DFT results

With GGA-PBEsol, we obtain for random substitution of iridium by silicon in IrSi in Pnma, #62 (3.0 defects per 100 lattice sites, i.e. 6% of the Ir sublattice) (remark: part may come from the host's own distortion; a cell changed shape, which a film might not allow) an RMS atomic displacement from lattice sites of 0.17 Å and a largest principal strain against the perfect crystal at equal volume (in any cell, uncertain by up to 2 points) of 5.8 %.

Calculations on Y5Pt3 in P6_3/mcm, #193 (crystal structure from r2SCAN) with LAK yield a resistivity–mean free path product for transport along a, constant-λ approximation of 30.0 ×10⁻¹⁶ Ω m², a resistivity–mean free path product for transport along c, constant-λ approximation of 12.4 ×10⁻¹⁶ Ω m² and a ρ×λ figure of merit (constant mean free path, from the isotropic average of the conductivity tensor) of 20.4 ×10⁻¹⁶ Ω m².

With rev-vdW-DF2 on r²SCAN+rVV10 geometries, we obtain for the reaction Zn-O + H2O → Zn-OH + H-O of one molecule with one Zn-O bond in amorphous Zn2SiO4 (at one 1.93 Å bond picked for a low transition state, with the attacked Zn bonded to 4 O, and the leaving O to 1 Si and 2 Zn at angles of 107° and 117° to the bond) (remark: barely checked against measurements; a learned potential made the glass; other bonds change too; probably about 0.2 eV too low, to judge by coupled cluster on molecules; the search is unsure in glasses with a metal; includes the molecule's move from another atom, where it may react more easily; the attacked bond doesn't fully break) an activation energy Ea from the lowest-energy pre-reaction state at the bond of 0.34 eV.

With HSE06 on r²SCAN geometries, we obtain for an O atom (bonded to 2 Ga and 1 Zn; 3.54 Å from the defect) at an O vacancy holding one H (charge +1; as H on metal; the missing O was bonded to 1 In, 1 Ga and 1 Zn; nearest metals Ga at 1.8 Å, In at 2.1 Å, Zn at 2.5 Å, Ga at 2.8 Å and Zn at 3.4 Å) in amorphous In-Ga-Zn-O (In:Ga:Zn = 1:2:1) (remark: such values missed their lab check; a learned potential made the glass) a ¹⁷O C_Q of 5.33 MHz.

With HSE, we obtain for monoclinic ZrO2 in P21/c a d(Zr–O) for the 4th–5th nearest O atoms of 2.17 Å, a Zr–O stretching force constant for the 4th to 5th nearest O atoms of 2.9 eV/Å², a distance between Zr and its 6th closest O neighbour of 2.24 Å, a bond-stretching force constant k between Zr and its 6th closest O atom of 1.4 eV/Å², a distance between Zr and its 7th closest O neighbour of 2.24 Å and a bond-stretching force constant k between Zr and its 7th closest O atom of -0.1 eV/Å².

Calculations on an O atom (bonded to 2 Ga and 1 Zn; 2.77 Å from the defect) at an O vacancy holding two H (charge 0; as two H on metals; the missing O was bonded to 1 In and 2 Ga; nearest metals Ga at 2.1 Å, Ga at 2.4 Å, In at 2.5 Å, Ga at 2.9 Å and Ga at 3.3 Å) in amorphous In-Ga-Zn-O (In:Ga:Zn = 1:4:1) with HSE06 on r²SCAN geometries (remark: such values missed their lab check; a learned potential made the glass; the sign means little, as η is near 1) yield a ¹⁷O C_Q of 5.19 MHz.

Calculations on a Ru atom (bonded to 4 O) of intact adsorbed RuO4 on Ir(111), with a quarter layer of O in fcc hollows (2×2) (coverage 0.98 per nm²) with r²SCAN+rVV10 (remark: a bond of the surface opens) yield a minimum bond distance r_min(Ru–O) of 1.67 Å, a longest Ru–O bond length of 1.84 Å and a height above the topmost non-hydrogen atom of the adsorbate-free surface of 1.5 Å.

Calculations on the reaction RuO4 → RuO3* + O* at a full inhibitor layer of butylphosphonic acid (bound by BuPO3H2 → PC4H10O3* + ½ H2; 5.4 per nm²), less one molecule per cell, on bare Cu(111) (1.48 nm² cell, gas at 10 Pa) with transition-state theory on r²SCAN+rVV10 (remark: not checked against measurements; from a constrained structure, not a true saddle; the adsorbed precursor is ionized, so this holds only at about one per cell; the inhibitors move aside, over an unknown barrier; the product can fall back, so it assumes a further step that takes 1 s; the reference layer relaxed to a lower form; the top may be a constrained point on the way into the layer; with estimated vibrations) yield a log10 of the net turnover frequency in s⁻¹ at 150 °C, neglecting competing reactions of 3.9, a log10 of the net turnover frequency in s⁻¹ at 250 °C, neglecting competing reactions of 3.4 and a log10 of the net turnover frequency in s⁻¹ at 350 °C, neglecting competing reactions of 2.0.